First-principles data

Calculations on a substitutional Ag impurity at the Cu site (Ag_Cu) in Au6CuV (Pmmm, No. 47) (1 in 4) with r²SCAN yield a net spin magnetic moment per cell of 0.000 Bohr magnetons and a largest local magnetic moment (spin contribution) of 2.791 Bohr magnetons. Calculations on BiBr6CsSr (P312, No. 149) with r²SCAN yield an elastic stiffness c33 of 7.47 GPa, an elastic stiffness c44 of 4.73 GPa, an isotropic Poisson ratio (VRH) of 0.344, an isotropic aggregate VP of 1.918 km/s, a transverse wave speed cT in a polycrystalline solid of 0.936 km/s and an elastic Debye temperature θD of 87.86 K.